Simulation summary

Compound	Symmetry	Case	Functional	Remark	Result
MoO2Cl2(ad) → MoOCl2(ad) + O(ad) on β-Mo2N(001) (Mo/N-terminated)	-	-	harmonic transition-state theory on r²SCAN+rVV10//rev-vdW-DF2	the same calculation in rev-vdW-DF2 missed its lab check on barriers; it probably has a faster way to split	log10 of the forward rate constant in s⁻¹ (200 °C) -4.6; log10 of the forward rate constant in s⁻¹ (300 °C) -1.4; log10 of the forward rate constant in s⁻¹ (400 °C) 0.8; log10 of the backward rate constant in s⁻¹ (300 °C, per site at unit coverages) 8.3; log10 of the reaction probability per collision from the gas (300 °C) 0.0
In-Ga-Zn oxide (amorphous, 1:3:6 metal atomic ratio)	-	Ga atom (neighbours O at 1.78, 1.80 and 1.86 Å; nearest metal Zn at 2.88 Å; 1.83 Å from the defect) at an O vacancy (charge +1; the missing O was bonded to 1 Ga and 3 Zn; nearest metals Ga at 1.8 Å, Zn at 1.9 Å, Zn at 2.1 Å, Zn at 2.6 Å and Ga at 3.1 Å)	HSE06 on r²SCAN geometries	a learned potential made the glass; this form is never the stable one in HSE06	net s spin on the atom (in its PAW sphere) 0.033 electrons; net p spin on the atom (in its PAW sphere) 0.054 electrons; net d spin on the atom (in its PAW sphere) 0.023 electrons
In-Ga-Zn oxide (amorphous, 10:1:1 metal atomic ratio)	-	O atom (bonded to 4 In; 3.52 Å from the defect) at interstitial H (charge +1; as a hydroxyl; nearest metals In at 2.5 Å, In at 2.6 Å, In at 2.8 Å, In at 2.9 Å and In at 2.9 Å)	r2SCAN meta-GGA	such values missed their lab check; a learned potential made the glass; the structure isn't a minimum in HSE06; includes a lasting rearrangement of the glass	quadrupole coupling C_Q of ¹⁷O 3.00 MHz; field-gradient asymmetry η 0.84
h-BN	P63/mmc	interstitial Ta	DD-RSH-CAM	a lower state may be missing; this method missed its lab check on levels	zero phonon line (hole capture at charge 0) 3.78 eV; relaxation energy (hole capture at charge 0) 0.53 eV; mean phonon energy (hole capture at charge 0) 115 meV; lower bound on the Huang Rhys factor (hole capture at charge 0) 4.6; classical barrier to nonradiative capture (hole capture at charge 0) 5.01 eV; emission peak if radiative (hole capture at charge 0) 3.25 eV